Computed values

Formula  Symmetry  System  Method  Remark  Result
P4 Sr1  No. 14  -  GGA-PBEsol  doubtful: the gap is so narrow that the bands may be crossed or inverted  calculated smallest direct gap 0.491 eV
CaAgSeCl  R-3m  -  revPBE0  -  calculated smallest direct gap 3.375 eV
NaLiSc2Se4  I-4  -  LDA  -  calculated smallest direct gap 2.632 eV
aluminum monotelluride  No. 160  -  rev-vdW-DF2  -  calculated smallest direct gap 1.543 eV
Ag2 Ca1 Se1 Te1  No. 156  keeping the SrAg2SeTe lattice  HSE06  -  calculated smallest direct gap 1.129 eV
fluorine  No. 12  under 1.5 GPa pressure  HSE06+D3  -  calculated smallest direct gap 5.889 eV
scheelite-type barium tungstate  No. 88  +3.6% [110]/[001] shear strain  PBE0+SOC  -  calculated smallest direct gap 7.203 eV; energy relative to the unstrained cell 1.881 meV/atom; shear stress 0.986 GPa
Hg1 Te3 Zn2  No. 44  -  HSE06  -  calculated smallest direct gap 1.331 eV
Al2 Sb4 Sn1 Zn1  No. 121  -  HSE06  -  calculated smallest direct gap 1.184 eV; hole mass (harmonic mean over directions) 0.142 m_e
NaSr2CsCl6  R3  -  HSE06  -  calculated smallest direct gap 6.452 eV
Cs4 Se1 Te1  No. 123  -  HSE06  -  calculated smallest direct gap 2.569 eV
Cd3 Mg1 Se1 Te3  No. 25  -  HSE06  -  calculated smallest direct gap 1.782 eV